Computed values

compound  symmetry  method  enthalpy of formation [eV atom⁻¹]
Au5RhY6  Immm  r²SCAN  -0.90
CRhTi3  Imma  r²SCAN  -0.75